DFT results

rhombohedral rubidium scandium telluride (RbScTe$_2$) (R$\bar{3}$m), Sb$_{Te}$, 1/14 substitution / LDA (remark: doubtful: it includes the strain energy of another functional's geometry) / substitution energy E$_{sub}$ 1.73 eV
Pb3SnSe2Te2 (R3m), Sb substituting for Te (next to 6 Pb), 1 in 8 / PBEsol / substitution energy E$_{sub}$ 1.14 eV